DFT results

r²SCAN predicts that NaAu2F7 [C2/c] has an unsigned quadrupole coupling constant (QCC) of Au of 295 MHz and a highest pure quadrupole resonance frequency of gold of 157 MHz.
r2SCAN with HSE06 band edges gives a Mn$_\text{Cu}$ center in CuHg$_{2}$BS$_{4}$ [I$\bar{4}$] (in the growth regime where the defect forms most readily) (remark: further charges may be stable) a defect formation energy at the valence band maximum (q = +1) of -0.36 eV.
r2SCAN shifted to the HSE06 gap gives Li$_{3}$RhH$_{4}$ [Cmcm] a RI at 589 nm of 1.74.
r2SCAN + SOC predicts that BaLaAgTeS$_{2}$ [Cmcm] has a Seebeck coefficient α at 900 K without doping of 15 uV/K.
r²SCAN predicts that CrPd2Pt [P4/mmm] has a V$_{zz}$(Cr) of 0.02 ×10²¹ V/m² and a V$_{zz}$(Pt) of -6.45 ×10²¹ V/m².
r2SCAN+rVV10 shifted to the HSE06 gap predicts that RbPtH$_{2}$Cl$_{8}$ [P$\bar{1}$] has a linear absorption coefficient (direct transitions, 589 nm) of 13 per μm.
r²SCAN gives Cu$_{3}$Si (tricopper silicide) [P6$_{3}$/mmc] a lowest plasmon energy of 17.51 eV.
r²SCAN gives Nb3Rh2Ir [P4/mmm] a V$_{zz}$(Ir) of 4.99 ×10²¹ V/m², an Ir quadrupolar asymmetry parameter η$_{Q}$ of 0.00, an unsigned quadrupole coupling constant (QCC) of Ir of 98.4 MHz and a highest pure quadrupole resonance frequency of iridium of 49.2 MHz.
r2SCAN with HSE06 band edges predicts that a Sb$_\text{Ge}$ center in GeAt$_{4}$O$_{12}$ [P$\bar{1}$] (in equilibrium with the competing phases the host would decompose into) (remark: further charges may be stable) has a formation energy with the Fermi level at midgap of -0.55 eV.
r2SCAN + SOC gives V5Cr3 [P4/mmm] a magneto-crystalline anisotropy energy density K$_{MCA}$ of -0.072 MJ/m³ and an E$_{MAE}$ of -0.011 meV per magnetic atom.
r²SCAN predicts that the 193Ir Mössbauer spectrum of Zr2RhIr [Cmcm] has a quadrupolar splitting for Ir of 3.15 mm/s, a V$_{zz}$(Ir) of 19.6 ×10²¹ V/m² and an Ir quadrupolar asymmetry parameter η$_{Q}$ of 0.53.
r²SCAN gives SnIrO4 [Cmmm] a modulus of the Ir atomic spin moment with SO coupling of 0.31 μ_B.
r2SCAN with HSE06 band edges predicts that an As$_\text{i}$ center in Ga$_{8}$As$_{7}$P [F$\bar{4}$3m] has a charge-state transition level (+/0) referenced to the VBM of 0.24 eV and a charge-state transition level (+/0) under the CBM of 1.25 eV.
r²SCAN predicts that AgAu$_{2}$Zn [Immm] has a V$_{zz}$(Au) of -7.03 ×10²¹ V/m², an Au quadrupolar asymmetry parameter η$_{Q}$ of 0.59, an unsigned quadrupole coupling constant (QCC) of Au of 93.0 MHz and a highest pure quadrupole resonance frequency of gold of 49.2 MHz.
r2SCAN with HSE06 band edges predicts that a Co$_\text{Mg}$ center in Ba$_{2}$MgC$_{6}$O$_{6}$N$_{6}$ [R$\bar{3}$] (in equilibrium with the competing phases the host would decompose into) has a defect formation energy at the valence band maximum (q = +1) of -0.34 eV.
r2SCAN with HSE06 band edges gives a vanadium dopant on a tantalum site in hexagonal perovskite Ba$_{5}$Ta$_{4}$O$_{15}$ (growth environment most conducive to this defect, lattice site 2c (0, 0, 0.31)) a formation energy with the Fermi level at midgap of 0.53 eV.
optB86b-vdW predicts that diyttrium carbide electride has a net spin moment of 0.11 Bohr magnetons per atom.
r²SCAN predicts that AgRu$_{2}$(P$_{2}$O$_{7}$)$_{2}$ [P$\bar{1}$] (absolute temperature 300 K) has a cutoff frequency for 50% of the phonon heat transport in 100 nm grains of 136 1/cm.
r2SCAN + SOC gives BiInO$_{3}$ (bismuth indate) [Pcca] an undoped Seebeck coefficient α at 900 K (scattering rate ∝ DOS) of -949 uV/K.
r²SCAN gives Ag2HgGeSeS3 [Cm] a u$_{rms}$(Ag) along a at 298 K of 0.205 angstrom, a root-mean-square displacement of silver atoms along b at 298 K of 0.264 angstrom, a square root of the c-axis mean-square displacement (MSD) of Ag at 298 K of 0.196 angstrom, a u$_{rms}$(Hg) along a at 298 K of 0.167 angstrom, a root-mean-square displacement of mercury atoms along b at 298 K of 0.179 angstrom and a square root of the c-axis mean-square displacement (MSD) of Hg at 298 K of 0.184 angstrom.
HSE06 + SOC predicts that Ba6Te5Se [C2/m] has an undoped Seebeck coefficient α at 900 K (scattering rate ∝ DOS) of -458 uV/K.
r2SCAN + SOC gives Sc$_{2}$MgFe [P4/mmm] a magneto-crystalline anisotropy energy density K$_{MCA}$ of 0.032 MJ/m³ and an E$_{MAE}$ of 0.016 meV per magnetic atom.
r2SCAN + SOC predicts that Mn$_{4}$GeS$_{8}$ [R$\bar{3}$m] has a magneto-crystalline anisotropy energy density K$_{MCA}$ of -0.090 MJ/m³ and an E$_{MAE}$ of -0.035 meV per magnetic atom.
HSE06 predicts that the Ge (100)/Si$_{3}$Ge (110) [diamond structure (100)] heterojunction, coincidence cell 2 (remark: not checked against measurements) has a valence band step from Si$_{3}$Ge to Ge of 0.52 eV and a conduction band step from Si$_{3}$Ge to Ge of 0.39 eV.